{"formula": "Fr2AsCl5", "sg": "I4mm, #107", "case": "Br substitutional on Cl (Br_{Cl}) (site 2 of 2), 1 in 20", "xc": "DFT-PBEsol", "substitution energy [eV]": 0.26}
{"formula": "cesium copper sulfide (CsCu3S2)", "sg": "P-3m1, #164", "case": "As substitutional on S (As_{S}), 1 in 12", "xc": "AM05", "remark": "doubtful: it includes the strain energy of another functional's geometry", "substitution energy [eV]": 2.14}
{"formula": "Zr6CoIn2", "sg": "P-62m", "case": "Ta substituting for Zr (13-fold site), 1 in 18", "xc": "DFT-PBEsol", "substitution energy [eV]": 0.93}
{"formula": "scandium zinc nitride (Sc3ZnN2)", "sg": "P6_3/mmc, #194", "case": "Cd substitutional on Zn (Cd_{Zn}), 1 in 8", "xc": "PET-OMat-S (machine-learned potential)", "substitution energy [eV]": -0.09}
{"formula": "V2Se3", "sg": "Cm", "case": "Ti substituting for V (site 2 of 3), 1 in 12", "xc": "MACE-MPA-0 (machine-learned potential)", "substitution energy [eV]": -1.33}
{"formula": "HgNaPO4", "sg": "Cmcm, #63", "case": "F substitutional on O (F_{O}) (site 2 of 2), 1 in 16", "xc": "GAM", "remark": "doubtful: it includes the strain energy of another functional's geometry", "substitution energy [eV]": -0.66}
{"formula": "Zr2Ni3CuGa2 intermetallic", "sg": "P3m1, #156", "case": "Sn substitutional on Ga (Sn_{Ga}) (next to 3 Cu and 3 Ni), 1 in 8", "xc": "PET-MAD-S 1.6 (machine-learned potential)", "substitution energy [eV]": 0.36}
{"formula": "tungsten molybdenum nitride (W5MoN6)", "sg": "P3m1, #156", "case": "Ta substitutional on W (Ta_{W}) (site 5 of 5), 1 in 20", "xc": "PET-MAD-S 1.6 (machine-learned potential)", "substitution energy [eV]": -1.40}
{"formula": "β′-MoO3", "sg": "P21/c", "case": "Zr substituting for Mo (site 2 of 2), 1 in 8", "xc": "DFT-r2SCAN", "substitution energy [eV]": -0.12}
{"formula": "zinc cyanamide (ZnCN2)", "sg": "C2, #5", "case": "Zr substitutional on Zn (Zr_{Zn}), 1 in 8", "xc": "DFT-r2SCAN", "substitution energy [eV]": -0.59}
{"formula": "akimotoite (magnesium metasilicate)", "sg": "R-3, #148", "case": "Re substitutional on Si (Re_{Si}), 1 in 8", "xc": "DFT-PBEsol", "substitution energy [eV]": 6.02}
{"formula": "trirutile-type Bi2MgO6", "case": "Cr substitutional on Bi (Cr_{Bi}), 1 in 8", "xc": "DFT-HSE06", "remark": "doubtful: it includes the strain energy of another functional's geometry", "substitution energy [eV]": -1.55}
{"formula": "titanium mononitride (TiN)", "case": "Pt substitutional on Ti (Pt_{Ti}), 1 in 27", "xc": "DFT-r2SCAN", "substitution energy [eV]": 8.07}
{"formula": "gold nickel antimonide (AuNiSb)", "sg": "F-43m, #216", "case": "Hg substitutional on Au (Hg_{Au}), 1 in 8", "xc": "PET-OMat-S (machine-learned potential)", "substitution energy [eV]": 0.40}
{"formula": "CsCl-type CuPd", "case": "Bi substitutional on Pd (Bi_{Pd}), 1 in 16", "xc": "DFT (LDA)", "remark": "doubtful: it includes the strain energy of another functional's geometry", "substitution energy [eV]": 0.08}
{"formula": "Sr2Pt4AlGe3", "sg": "P-4m2", "case": "Si substituting for Ge (4-fold site), 1 in 12", "xc": "DFT (LDA)", "remark": "doubtful: it includes the strain energy of another functional's geometry", "substitution energy [eV]": -0.43}
{"formula": "Pt2Si", "sg": "P31m", "case": "Nb substituting for Pt (11-fold site), 1 in 18", "xc": "DFT-r2SCAN", "substitution energy [eV]": 0.04}
{"formula": "beta-B3Si", "case": "Cl substitutional on B (Cl_{B}) (site 2 of 4), 1 in 48", "xc": "PBEsol+D3", "remark": "doubtful: it includes the strain energy of another functional's geometry", "substitution energy [eV]": 5.24}
{"formula": "CaHf3Pd12 intermetallic", "sg": "P4/mmm, #123", "case": "W substitutional on Hf (W_{Hf}) (site 1 of 2), 1 in 6", "xc": "r²SCAN+SOC", "remark": "doubtful: it includes the strain energy of another functional's geometry", "substitution energy [eV]": 4.05}
{"formula": "LaYNi4Ga2 intermetallic", "sg": "P-6m2, #187", "case": "Co substitutional on Ni (Co_{Ni}) (next to 3 Ga, 1 La, 3 Ni and 3 Y), 1 in 16", "xc": "r²SCAN+rVV10", "substitution energy [eV]": 0.76}
{"formula": "ordered PtS0.25Se1.25Te0.5", "sg": "P3m1, #156", "case": "As substitutional on Te (As_{Te}) (site 1 of 2), 1 in 6", "xc": "HSE06+D3(BJ)", "remark": "doubtful: it includes the strain energy of another functional's geometry", "substitution energy [eV]": 0.00}
{"formula": "silver sulfide (AgS2)", "sg": "Cc, #9", "case": "As substitutional on S (As_{S}) (site 4 of 4), 1 in 24", "xc": "r²SCAN+rVV10+SOC", "remark": "doubtful: it includes the strain energy of another functional's geometry", "substitution energy [eV]": 1.29}
{"formula": "ordered In0.75Ga0.25Sb", "sg": "C2, #5", "case": "Se substitutional on Sb (Se_{Sb}) (site 1 of 2), 1 in 12", "xc": "PET-OMat-S (machine-learned potential)", "substitution energy [eV]": -0.43}
{"formula": "indium(III) antimonide (InSb)", "sg": "P3m1, #156", "case": "As substitutional on In (As_{In}), 1 in 18", "xc": "DFT-PBEsol", "remark": "doubtful: it includes the strain energy of another functional's geometry", "substitution energy [eV]": 1.27}